Computed values

compound & symmetry & functional & result \\
\hline
LiVO$_3$ & R3c & r2SCAN, static, by perturbation theory & powder d$_{eff}$ in the static limit 23.43 pm/V; directional maximum of static d$_{SHG}$ for like polarizations 31.29 pm/V \\
KZnVO$_4$ & Cc & r2SCAN, static, by perturbation theory & powder d$_{eff}$ in the static limit 3.96 pm/V; directional maximum of static d$_{SHG}$ for like polarizations 5.97 pm/V \\
RbLiMoO$_4$ & Pc & r2SCAN, static, by perturbation theory & powder d$_{eff}$ in the static limit 1.16 pm/V; directional maximum of static d$_{SHG}$ for like polarizations 1.62 pm/V \\
LiSb$_3$O$_4$I$_2$ & P1 & r2SCAN, static, by perturbation theory & powder d$_{eff}$ in the static limit 15.06 pm/V; directional maximum of static d$_{SHG}$ for like polarizations 24.71 pm/V \\
chalcopyrite LiAlTe$_2$ & - & r2SCAN, static, by perturbation theory & powder d$_{eff}$ in the static limit 15.60 pm/V; directional maximum of static d$_{SHG}$ for like polarizations 21.32 pm/V \\
CsSnF3 & R3m & r2SCAN, static, by perturbation theory & powder d$_{eff}$ in the static limit 1.01 pm/V; directional maximum of static d$_{SHG}$ for like polarizations 1.52 pm/V \\
NaBi$_3$O$_4$Br$_2$ & Amm2 & r2SCAN, static, by perturbation theory & powder d$_{eff}$ in the static limit 2.51 pm/V; directional maximum of static d$_{SHG}$ for like polarizations 3.56 pm/V \\
CsAlTiO$_4$ & Pna2$_1$ & r2SCAN, static, by perturbation theory & powder d$_{eff}$ in the static limit 1.07 pm/V; directional maximum of static d$_{SHG}$ for like polarizations 1.61 pm/V \\
K$_2$Se$_3$ & Cmc2$_1$ & PBEsol, static, by perturbation theory & powder d$_{eff}$ in the static limit 546.22 pm/V; largest zero-frequency second-harmonic coefficient d for co-polarized fields 931.75 pm/V \\